Relaxed structures from a DFT study of these cases:
- a Si dangling bond (backed by two C and one N) with added OH near the interface of nitrided SiO2 on 4H-SiC(11-20)
- a Si dangling bond (backed by two C and one N) near the interface of nitrided SiO2 on 4H-SiC(11-20)

They can include metastable forms and reference structures, such as a clean host or a free molecule. Learned potentials proposed many of the starting structures, and made any amorphous part.

A periodic cell (C68H4N12O61Si107), relaxed in r2SCAN:
252
Lattice="10.6618 0 0 0 10.0772 0 0.2082 1.0451 27.3764" pbc="T T T"
Si 2.63 0.177 0.599
C 2.715 2.139 0.572
Si 8.011 0.405 0.726
Si 0.945 2.887 0.669
Si 9.948 5.385 0.677
Si 6.198 7.811 0.711
C 6.304 9.687 0.696
Si 6.263 2.855 0.786
Si 4.586 5.286 0.778
Si 0.933 7.845 0.779
N 7.849 2.149 0.919
N 0.878 4.642 0.858
N 6.21 4.606 0.9
N 4.623 7.039 0.908
N 10.012 7.139 0.907
N 0.999 9.611 0.855
C 8.935 4.669 2.125
C 3.618 9.661 2.127
Si 0.077 0.241 2.185
Si 5.376 0.265 2.199
C 0.044 2.13 2.157
C 5.346 2.147 2.249
Si 3.582 2.748 2.208
Si 8.913 2.781 2.183
C 3.583 4.645 2.224
Si 1.82 5.277 2.207
Si 7.165 5.285 2.199
C 1.875 7.158 2.225
C 7.205 7.173 2.155
Si 3.646 7.755 2.21
Si 8.98 7.8 2.184
C 8.963 9.704 2.153
Si 2.721 0.221 3.714
Si 8.068 0.252 3.735
C 2.695 2.12 3.734
Si 0.919 2.755 3.738
Si 9.822 5.285 3.729
Si 6.298 7.8 3.735
C 0.94 9.687 3.748
C 6.286 9.693 3.729
C 8.063 2.154 3.755
Si 6.27 2.769 3.767
C 0.935 4.648 3.754
C 6.285 4.663 3.762
Si 4.494 5.277 3.765
C 4.517 7.178 3.769
C 9.83 7.187 3.754
Si 0.958 7.795 3.76
Si 0.06 0.242 5.289
Si 5.394 0.242 5.274
C 0.05 2.136 5.286
C 5.381 2.137 5.293
Si 3.6 2.753 5.281
Si 8.938 2.764 5.294
C 3.604 4.643 5.294
C 8.939 4.654 5.277
Si 1.827 5.276 5.29
Si 7.164 5.285 5.293
C 1.842 7.173 5.293
C 7.175 7.18 5.279
Si 3.62 7.799 5.294
Si 8.949 7.803 5.289
C 3.614 9.688 5.268
C 8.945 9.692 5.279
C 2.716 2.136 6.825
C 8.048 2.14 6.833
Si 0.94 2.76 6.825
Si 6.27 2.764 6.828
C 0.941 4.648 6.829
C 6.274 4.653 6.83
Si 4.496 5.279 6.829
Si 9.83 5.283 6.82
C 4.504 7.176 6.832
C 9.836 7.177 6.825
Si 0.951 7.799 6.826
Si 6.28 7.802 6.816
C 0.947 9.688 6.831
C 6.277 9.69 6.815
Si 2.723 10.319 6.818
Si 8.055 10.323 6.821
C 7.171 7.178 8.35
C 5.38 2.14 8.359
C 10.714 2.135 8.365
Si 3.604 2.761 8.369
Si 8.937 2.76 8.372
C 8.939 4.649 8.361
C 3.606 4.65 8.365
Si 1.83 5.28 8.364
Si 7.164 5.284 8.363
C 1.84 7.175 8.358
Si 3.615 7.801 8.368
Si 8.947 7.8 8.359
C 3.61 9.691 8.362
C 8.944 9.689 8.361
Si 5.388 10.323 8.352
Si 10.72 10.319 8.375
C 2.712 2.137 9.916
C 8.043 2.138 9.913
Si 0.932 2.756 9.908
Si 6.266 2.766 9.894
C 0.939 4.645 9.9
C 6.273 4.654 9.9
Si 4.499 5.283 9.9
Si 9.824 5.277 9.902
C 4.511 7.18 9.906
C 9.84 7.173 9.892
Si 0.956 7.797 9.895
Si 6.287 7.803 9.887
C 0.948 9.686 9.925
C 6.279 9.691 9.882
Si 2.724 10.319 9.911
Si 8.057 10.321 9.901
C 10.704 2.131 11.445
C 5.382 2.15 11.425
C 8.924 4.643 11.448
C 3.619 4.659 11.437
Si 1.833 5.27 11.432
Si 7.151 5.288 11.439
C 1.85 7.177 11.418
C 7.179 7.185 11.417
Si 3.631 7.801 11.45
Si 8.966 7.802 11.427
C 8.941 9.694 11.443
Si 5.399 10.326 11.414
Si 8.92 2.748 11.465
Si 3.593 2.767 11.458
C 3.612 9.698 11.457
Si 10.719 10.311 11.478
C 2.666 2.147 13.04
C 8.019 2.128 13.043
Si 0.891 2.724 13.013
Si 6.251 2.774 12.982
C 0.931 4.628 12.979
C 6.266 4.663 13.018
Si 4.481 5.292 12.999
Si 9.844 5.285 12.96
C 4.554 7.175 13.014
C 9.889 7.173 12.96
Si 0.996 7.791 12.975
Si 6.319 7.8 12.976
C 6.293 9.695 12.952
Si 2.706 10.339 13.007
Si 8.07 10.301 13.012
C 0.951 9.679 13.08
N 2.014 7.108 14.241
N 10.575 2.007 14.327
N 5.223 2.145 14.259
N 3.491 4.628 14.314
N 7.323 7.141 14.277
N 9.01 9.582 14.35
Si 1.881 5.373 14.414
Si 8.936 7.819 14.439
Si 5.347 10.458 14.371
Si 8.991 2.768 14.54
Si 3.642 2.875 14.47
C 8.996 4.67 14.546
Si 7.24 5.382 14.466
Si 3.591 7.823 14.478
C 3.651 9.688 14.484
Si 10.599 10.332 14.565
H 3.141 10.043 15.39
O 6.352 10.117 15.578
O 0.916 5.156 15.732
H 8.411 2.273 15.808
O 6.46 4.93 15.81
O 9.642 7.112 15.75
Si 9.975 5.5 15.917
O 4.192 7.314 15.9
O 3.139 2.52 15.996
O 0.444 9.899 16.081
O 4.152 4.679 17.127
Si 5.735 5.045 17.231
Si 6.398 10.013 17.16
Si 3.329 3.319 17.413
O 9.525 5.048 17.406
Si 4.637 7.591 17.426
O 5.141 9.114 17.619
O 7.782 9.338 17.577
Si 0.531 9.979 17.714
O 6.409 1.408 17.774
O 5.835 6.559 17.773
O 0.376 1.451 18.12
O 1.894 3.58 18.079
O 6.402 3.993 18.253
O 1.961 9.454 18.263
O 3.412 7.336 18.446
O 4.213 2.497 18.506
O 10.084 9.144 18.569
Si 5.821 2.558 18.714
Si 0.938 2.664 19.011
Si 9.863 5.026 18.985
Si 8.528 9.278 19.003
O 0.415 6.064 19.293
Si 2.744 8.512 19.33
O 10.321 3.546 19.449
O 7.878 8.019 19.778
O 8.61 5.49 19.912
O 8.264 10.584 19.936
O 3.956 9.296 20.051
O 6.293 2.317 20.224
O 1.81 2.148 20.265
O 1.777 7.92 20.487
Si 0.645 6.802 20.722
Si 8.422 6.87 20.764
Si 7.203 1.196 20.957
O 9.888 7.419 21.22
Si 4.564 9.764 21.467
O 6.15 10.133 21.456
Si 2.352 1.82 21.737
O 3.746 1.024 21.824
O 1.018 5.716 21.866
O 7.452 6.641 22.027
O 8.055 1.96 22.109
O 1.175 0.948 22.448
O 4.295 8.573 22.527
O 2.662 3.147 22.612
O 9.69 4.105 22.643
O 7.004 4.226 22.914
Si 8.324 3.281 23.019
Si 0.189 5.157 23.146
Si 6.835 5.8 23.283
O 5.296 6.301 23.553
Si 4.925 7.876 23.837
O 10.179 6.359 23.966
Si 1.014 10.834 24.045
O 6.374 8.533 24.057
Si 2.322 3.387 24.18
O 1.249 4.57 24.195
O 10.12 10.726 24.415
O 1.884 9.574 24.524
O 8.553 2.783 24.552
O 7.687 5.984 24.657
O 1.649 2.047 24.782
O 8.877 8.265 25.014
O 7.539 10.516 25.033
O 3.603 3.727 25.092
Si 9.095 6.664 25.103
O 3.993 8.222 25.129
Si 8.87 1.328 25.163
Si 7.419 8.922 25.195
Si 2.837 9.174 25.767
Si 4.036 3.992 26.621
O 9.511 6.172 26.582
O 6.912 8.385 26.625
O 3.38 10.496 26.609
H 10.436 2.8 26.727
O 0.271 3.629 26.719
O 9.175 1.36 26.758
O 5.59 3.473 26.837
O 4.112 5.621 26.844
O 1.885 8.37 26.801
H 5.97 11.079 27.184

A periodic cell (C68H4N12O61Si107), relaxed in r2SCAN:
252
Lattice="10.6618 0 0 0 10.0772 0 0.2082 1.0451 27.3764" pbc="T T T"
Si 2.62 0.183 0.6
C 2.707 2.15 0.561
Si 7.997 0.404 0.737
Si 0.934 2.896 0.658
Si 9.943 5.399 0.69
Si 6.193 7.832 0.711
C 6.283 9.702 0.713
Si 6.257 2.862 0.786
Si 4.582 5.301 0.785
Si 0.927 7.853 0.782
N 7.837 2.153 0.915
N 6.204 4.617 0.901
N 0.872 4.656 0.863
N 4.619 7.052 0.908
N 10.003 7.149 0.912
N 0.995 9.613 0.858
C 0.036 2.14 2.14
C 8.926 4.677 2.127
C 3.605 9.674 2.132
Si 0.065 0.251 2.174
Si 5.361 0.277 2.208
C 5.335 2.16 2.25
Si 3.573 2.759 2.206
Si 8.903 2.785 2.172
C 3.576 4.656 2.226
Si 1.814 5.289 2.212
Si 7.157 5.296 2.201
C 1.869 7.168 2.229
C 7.197 7.184 2.155
Si 3.639 7.768 2.212
Si 8.971 7.812 2.189
C 8.951 9.713 2.166
Si 2.708 0.231 3.716
Si 8.06 0.261 3.741
C 2.685 2.131 3.732
Si 0.91 2.764 3.73
Si 9.813 5.294 3.731
Si 6.29 7.811 3.737
C 0.928 9.699 3.746
C 6.276 9.704 3.734
C 8.056 2.164 3.753
Si 6.263 2.779 3.767
C 0.927 4.657 3.755
C 6.277 4.673 3.764
Si 4.487 5.287 3.768
C 4.509 7.189 3.77
C 9.822 7.195 3.757
Si 0.949 7.807 3.762
Si 0.051 0.251 5.288
Si 5.385 0.251 5.278
C 0.041 2.146 5.282
C 5.373 2.147 5.294
Si 3.592 2.763 5.28
Si 8.93 2.773 5.293
C 3.596 4.653 5.296
C 8.931 4.663 5.279
Si 1.818 5.285 5.291
Si 7.156 5.295 5.295
C 1.833 7.183 5.295
C 7.167 7.19 5.281
Si 3.612 7.809 5.295
Si 8.941 7.812 5.292
C 3.605 9.698 5.27
C 8.936 9.701 5.284
C 2.708 2.145 6.826
C 8.04 2.149 6.834
Si 0.932 2.768 6.823
Si 6.262 2.773 6.829
C 0.933 4.657 6.83
C 6.266 4.662 6.832
Si 4.488 5.289 6.831
Si 9.822 5.292 6.822
C 4.496 7.185 6.834
C 9.828 7.186 6.828
Si 0.942 7.809 6.828
Si 6.272 7.811 6.819
C 0.939 9.697 6.833
C 6.269 9.699 6.819
Si 2.714 10.328 6.82
Si 8.046 10.332 6.824
C 5.373 2.148 8.361
C 10.706 2.144 8.365
Si 3.597 2.77 8.37
Si 8.929 2.769 8.373
C 3.599 4.659 8.368
C 8.931 4.658 8.364
Si 1.822 5.289 8.365
Si 7.157 5.293 8.365
C 1.832 7.184 8.36
C 7.163 7.186 8.353
Si 3.607 7.81 8.37
Si 8.939 7.809 8.362
C 3.602 9.7 8.365
C 8.937 9.698 8.365
Si 5.38 10.331 8.355
Si 10.713 10.328 8.377
C 2.705 2.146 9.918
C 8.036 2.146 9.916
Si 0.925 2.764 9.909
Si 6.259 2.774 9.897
C 0.931 4.653 9.902
C 6.266 4.662 9.903
Si 4.491 5.292 9.902
Si 9.817 5.285 9.904
C 4.503 7.189 9.909
C 9.832 7.181 9.895
Si 0.949 7.805 9.897
Si 6.28 7.811 9.89
C 0.94 9.694 9.928
C 6.272 9.699 9.886
Si 2.716 10.327 9.914
Si 8.049 10.329 9.905
C 10.698 2.139 11.447
C 5.376 2.158 11.429
C 3.612 4.667 11.441
Si 1.826 5.277 11.434
Si 7.144 5.296 11.442
C 1.843 7.184 11.42
C 7.171 7.193 11.421
Si 8.959 7.809 11.43
C 8.934 9.701 11.447
Si 5.393 10.333 11.418
Si 3.586 2.775 11.461
Si 8.914 2.756 11.467
C 8.918 4.651 11.451
Si 3.624 7.809 11.454
C 3.605 9.706 11.461
Si 10.712 10.318 11.48
C 8.014 2.135 13.047
C 2.66 2.154 13.044
Si 0.885 2.73 13.016
Si 6.245 2.78 12.986
C 0.925 4.635 12.982
C 6.26 4.67 13.022
Si 4.475 5.299 13.002
Si 9.838 5.292 12.963
C 4.547 7.182 13.02
C 9.882 7.18 12.963
Si 0.99 7.798 12.977
Si 6.313 7.807 12.98
C 6.287 9.702 12.958
Si 2.7 10.346 13.011
Si 8.064 10.308 13.016
C 0.945 9.686 13.083
N 2.007 7.115 14.245
N 10.569 2.013 14.332
N 5.219 2.151 14.264
N 3.486 4.635 14.318
N 7.317 7.147 14.281
Si 1.875 5.38 14.415
Si 8.93 7.826 14.442
N 9.004 9.588 14.355
Si 5.342 10.464 14.378
Si 8.985 2.774 14.543
Si 3.637 2.882 14.474
Si 7.234 5.388 14.47
Si 3.583 7.83 14.484
C 3.644 9.696 14.488
C 8.991 4.677 14.55
Si 10.594 10.336 14.568
H 3.134 10.051 15.394
O 6.341 10.12 15.59
O 0.912 5.163 15.735
H 8.405 2.28 15.812
O 6.455 4.936 15.815
O 9.637 7.119 15.754
Si 9.972 5.508 15.92
O 4.175 7.325 15.912
O 3.137 2.527 16.002
O 0.438 9.896 16.084
O 4.147 4.687 17.134
Si 5.731 5.053 17.235
Si 6.386 10.018 17.172
Si 3.326 3.326 17.418
O 9.53 5.059 17.413
Si 4.628 7.598 17.436
O 5.126 9.122 17.634
O 7.764 9.335 17.599
Si 0.524 9.973 17.717
O 6.403 1.414 17.784
O 5.832 6.568 17.775
O 0.379 1.447 18.117
O 1.889 3.584 18.082
O 6.398 4.001 18.258
O 1.947 9.438 18.275
O 4.209 2.508 18.515
O 3.414 7.335 18.469
O 10.074 9.147 18.576
Si 5.818 2.567 18.723
Si 0.932 2.662 19.008
Si 9.861 5.02 18.992
Si 8.521 9.284 19.019
O 0.424 6.037 19.326
Si 2.734 8.508 19.348
O 10.309 3.534 19.447
O 7.888 8.024 19.807
O 8.604 5.489 19.91
O 8.26 10.592 19.951
O 3.932 9.312 20.072
O 6.293 2.328 20.233
O 1.806 2.148 20.264
O 1.775 7.905 20.509
Si 0.654 6.78 20.75
Si 8.422 6.859 20.777
Si 7.197 1.204 20.97
O 9.892 7.384 21.251
Si 4.555 9.778 21.482
O 6.141 10.139 21.459
Si 2.353 1.836 21.735
O 3.751 1.05 21.839
O 1.04 5.702 21.91
O 7.448 6.623 22.035
O 8.039 1.963 22.131
O 1.186 0.97 22.463
O 4.288 8.591 22.547
O 2.656 3.19 22.588
O 9.655 4.125 22.625
Si 8.307 3.28 23.045
O 6.982 4.219 22.953
Si 10.823 5.143 23.152
Si 6.825 5.799 23.299
O 5.29 6.311 23.562
Si 4.929 7.889 23.85
O 10.189 6.345 23.997
O 6.381 8.54 24.058
Si 1.049 10.835 24.063
Si 2.353 3.381 24.163
O 1.163 4.475 24.241
O 1.899 9.555 24.521
O 10.165 10.768 24.453
O 8.592 2.81 24.576
O 7.685 5.995 24.667
O 1.758 2.021 24.785
O 8.883 8.278 25.011
O 7.57 10.544 24.956
O 3.604 3.8 25.075
Si 9.088 6.681 25.113
O 4.004 8.221 25.148
Si 8.901 1.351 25.199
Si 7.432 8.962 25.181
Si 2.841 9.169 25.779
H 0.396 4.053 25.916
Si 4.034 4.015 26.621
O 9.524 6.171 26.583
O 6.922 8.439 26.618
O 3.379 10.493 26.618
O 0.236 3.575 26.74
O 9.125 1.264 26.787
O 5.583 3.489 26.831
O 1.878 8.369 26.806
O 4.104 5.642 26.85
H 5.957 11.094 27.196

A periodic cell (C68H4N12O61Si107), relaxed in r2SCAN:
252
Lattice="10.6618 0 0 0 10.0772 0 0.2082 1.0451 27.3764" pbc="T T T"
Si 2.637 0.173 0.612
C 2.723 2.133 0.571
Si 8.008 0.397 0.732
Si 0.955 2.884 0.659
Si 9.946 5.39 0.683
Si 6.196 7.817 0.713
C 6.295 9.689 0.71
Si 6.269 2.852 0.789
Si 4.586 5.285 0.78
Si 0.932 7.848 0.776
N 7.85 2.144 0.918
N 0.87 4.639 0.864
N 6.21 4.605 0.902
N 4.622 7.038 0.908
N 10.011 7.142 0.908
N 1.004 9.613 0.854
C 0.048 2.136 2.149
C 8.932 4.669 2.127
C 3.617 9.659 2.136
Si 0.075 0.247 2.178
Si 5.373 0.265 2.208
Si 3.584 2.748 2.211
Si 8.915 2.778 2.177
C 3.58 4.644 2.224
Si 1.815 5.275 2.209
Si 7.163 5.286 2.201
C 1.873 7.157 2.222
C 7.204 7.174 2.155
Si 3.645 7.753 2.212
Si 8.979 7.803 2.186
C 8.962 9.705 2.162
C 5.346 2.148 2.252
Si 2.717 0.222 3.719
Si 8.069 0.252 3.739
C 2.694 2.121 3.735
Si 0.918 2.757 3.735
Si 9.82 5.285 3.73
Si 6.297 7.801 3.736
C 0.937 9.69 3.746
C 6.286 9.693 3.734
C 8.065 2.155 3.755
Si 6.272 2.77 3.769
C 0.934 4.649 3.757
C 6.284 4.663 3.764
Si 4.493 5.277 3.766
C 4.516 7.178 3.77
C 9.829 7.187 3.755
Si 0.956 7.797 3.759
Si 0.059 0.243 5.289
Si 5.394 0.242 5.278
C 0.049 2.137 5.286
C 5.381 2.138 5.295
Si 3.6 2.754 5.282
Si 8.938 2.765 5.294
C 3.603 4.644 5.295
C 8.938 4.654 5.279
Si 1.825 5.277 5.291
Si 7.163 5.286 5.295
C 1.841 7.174 5.293
C 7.174 7.18 5.28
Si 3.619 7.8 5.295
Si 8.948 7.803 5.291
C 3.613 9.688 5.271
C 8.944 9.692 5.283
C 2.716 2.136 6.827
C 8.047 2.14 6.834
Si 0.939 2.76 6.825
Si 6.27 2.764 6.829
C 0.941 4.649 6.83
C 6.273 4.653 6.832
Si 4.496 5.28 6.831
Si 9.829 5.283 6.822
C 4.503 7.176 6.833
C 9.835 7.178 6.827
Si 0.95 7.8 6.827
Si 6.279 7.802 6.818
C 0.946 9.689 6.832
C 6.277 9.69 6.818
Si 2.722 10.32 6.82
Si 8.054 10.323 6.823
C 5.38 2.14 8.361
C 10.713 2.136 8.366
Si 3.604 2.762 8.37
Si 8.936 2.761 8.373
C 8.938 4.65 8.363
C 3.606 4.651 8.367
Si 1.829 5.281 8.365
Si 7.164 5.285 8.365
C 1.839 7.176 8.359
C 7.17 7.178 8.352
Si 3.614 7.802 8.369
Si 8.947 7.801 8.36
C 3.61 9.691 8.364
C 8.944 9.69 8.363
Si 5.387 10.323 8.354
Si 10.72 10.32 8.376
C 2.712 2.138 9.917
C 8.043 2.139 9.915
Si 0.932 2.756 9.908
Si 6.266 2.766 9.895
C 0.938 4.646 9.902
C 6.273 4.655 9.902
Si 4.498 5.284 9.901
Si 9.823 5.277 9.903
C 4.51 7.181 9.907
C 9.839 7.173 9.893
Si 0.956 7.797 9.896
Si 6.287 7.804 9.888
C 0.947 9.687 9.927
C 6.279 9.691 9.884
Si 2.723 10.319 9.913
Si 8.056 10.321 9.903
C 10.704 2.132 11.446
C 5.382 2.151 11.427
C 8.924 4.643 11.449
C 3.619 4.659 11.439
Si 1.833 5.27 11.433
Si 7.151 5.289 11.441
C 1.849 7.177 11.419
C 7.178 7.185 11.419
Si 8.966 7.802 11.429
C 8.941 9.694 11.445
Si 5.399 10.326 11.416
Si 8.92 2.749 11.466
Si 3.592 2.767 11.46
Si 3.631 7.802 11.451
C 3.611 9.699 11.459
Si 10.718 10.311 11.479
C 2.666 2.147 13.042
C 8.019 2.128 13.045
Si 0.89 2.724 13.015
Si 6.25 2.774 12.983
C 0.931 4.628 12.98
C 6.265 4.664 13.02
Si 4.48 5.292 13
Si 9.844 5.286 12.961
C 4.554 7.175 13.015
C 9.889 7.173 12.961
Si 0.996 7.791 12.977
Si 6.319 7.8 12.977
C 6.293 9.695 12.954
Si 2.706 10.339 13.009
Si 8.07 10.301 13.014
C 0.951 9.679 13.082
N 2.014 7.108 14.243
N 10.574 2.008 14.329
N 5.223 2.146 14.26
N 3.491 4.628 14.316
N 7.322 7.141 14.279
Si 1.88 5.373 14.415
Si 8.936 7.82 14.441
N 9.01 9.582 14.352
Si 5.348 10.459 14.373
Si 8.99 2.768 14.541
Si 3.642 2.876 14.472
C 8.996 4.671 14.546
Si 7.24 5.382 14.468
Si 3.591 7.823 14.478
C 3.651 9.688 14.486
Si 10.599 10.332 14.567
H 3.141 10.042 15.392
O 6.353 10.122 15.581
O 0.915 5.157 15.733
H 8.411 2.274 15.809
O 6.464 4.93 15.815
O 9.642 7.112 15.752
Si 9.974 5.5 15.918
O 4.196 7.312 15.898
O 3.142 2.519 15.999
O 0.442 9.901 16.084
O 4.154 4.678 17.129
Si 5.737 5.045 17.235
Si 6.398 10.015 17.162
Si 3.333 3.318 17.415
O 9.523 5.046 17.406
Si 4.637 7.591 17.424
O 5.142 9.113 17.618
O 7.784 9.341 17.581
Si 0.529 9.983 17.717
O 6.408 1.408 17.781
O 5.834 6.559 17.778
O 0.37 1.456 18.123
O 1.897 3.581 18.079
O 6.403 3.993 18.259
O 1.962 9.465 18.267
O 3.406 7.339 18.439
O 4.214 2.499 18.513
O 10.085 9.147 18.575
Si 5.823 2.559 18.721
Si 0.938 2.667 19.01
Si 9.863 5.032 18.985
Si 8.527 9.281 19.007
O 0.411 6.077 19.285
Si 2.745 8.516 19.326
O 10.327 3.555 19.455
O 7.874 8.021 19.78
O 8.611 5.493 19.915
O 8.264 10.585 19.944
O 3.965 9.29 20.047
O 6.295 2.317 20.232
O 1.813 2.147 20.263
O 1.775 7.93 20.485
Si 0.641 6.814 20.714
Si 8.418 6.873 20.766
Si 7.207 1.198 20.967
O 9.884 7.428 21.219
Si 4.569 9.752 21.467
O 6.151 10.135 21.465
Si 2.358 1.817 21.73
O 3.737 1.003 21.827
O 1.012 5.723 21.856
O 7.452 6.639 22.03
O 8.062 1.961 22.117
O 1.167 0.982 22.461
O 4.299 8.557 22.522
O 2.694 3.143 22.602
O 9.706 4.098 22.661
O 7.015 4.224 22.919
Si 8.333 3.276 23.035
Si 0.193 5.168 23.143
Si 6.837 5.796 23.288
O 5.294 6.288 23.556
Si 4.925 7.865 23.838
O 10.181 6.361 23.973
O 6.376 8.514 24.055
Si 1.006 10.859 24.054
Si 2.355 3.417 24.156
O 1.29 4.605 24.175
O 10.124 10.736 24.437
O 1.913 9.628 24.526
O 8.561 2.785 24.569
O 7.689 5.982 24.662
O 1.606 2.111 24.789
O 8.876 8.265 25.018
O 7.532 10.519 24.978
O 3.624 3.718 25.089
Si 9.094 6.665 25.11
O 3.988 8.222 25.124
Si 8.861 1.327 25.186
Si 7.419 8.93 25.186
Si 2.846 9.184 25.771
H 0.618 2.895 26.127
Si 4.048 3.988 26.625
O 9.513 6.167 26.587
O 6.909 8.406 26.621
O 3.391 10.502 26.616
O 0.313 3.613 26.695
O 9.132 1.272 26.77
O 5.599 3.47 26.837
O 4.114 5.618 26.844
O 1.878 8.381 26.79
H 5.966 11.082 27.195
